Simulation summary

Crystal & Symmetry & Case & Theory & Remark & Result \\
\hline
magnesium selenate (MgSeO₄) & Pnma & barium-on-magnesium substitution (Ba_Mg), 1 in 8 & hybrid DFT (HSE06) & - & unit-cell parameter a 9.114 Å; unit-cell edge length b 7.088 Å; c 5.122 Å; mean dopant–neighbour distance over the 6 closest atoms 2.587 Å; relative change in volume per atom 9.283 % \\
AgCuCdGeSe₄ & I4̄ & gallium-on-cadmium substitution (Ga_Cd), 1 in 4 & DFT (PBEsol) & - & substitution energy 0.37 eV \\
MoNi₂Al & P4/mmm & - & WC & - & lowest zone-center optical phonon frequency (negative if imaginary) 162.5 cm^-1 \\
V₅W₄Ru & P4/mmm & - & DFT (PBEsol) & without LO-TO splitting & maximum zone-center phonon frequency (no LO-TO splitting) 328 cm^-1 \\